Calculated properties

With ωB97X-D3(BJ), we obtain for an intermediate of the gas-phase ligand exchange Ni(CH2CHCH2)Cp + Al(N(CH3)2)3 → Ni(N(CH3)2)Cp + Al(CH2CHCH2)(N(CH3)2)2 (singlet, with both the old and the new bonds) a d(Ni–C) for the bond broken by the reaction of 2.09 Å, a Ni-C MBO (bond broken on reaction) of 1.01, a d(Al–N) for the bond broken by the reaction of 1.96 Å, an Al-N MBO (bond broken on reaction) of 0.58, a Ni–N distance (bond formed in the reaction) of 1.95 Å and a Mayer bond order (MBO) of the Ni–N bond created during the reaction of 0.61.